Simulation summary

## ordered Ga$_{0.5}$Al$_{0.5}$O (R$\bar{3}$m), +2.4% uniaxial deformation along [1$\bar{1}$00]
PBEsol results
DOS near E$_{F}$ (about ±0.2 eV): 0.031 states/eV per atom
strain energy: 5.451 meV atom⁻¹
axial stress under uniaxial loading (tensile positive): 6.828 GPa

## NiRh (P4/mmm)
LDA results
DOS near E$_{F}$ (about ±0.2 eV): 1.550 states/eV per atom
Fermi-surface average of v$_{F}$: 3.289 10⁵ m/s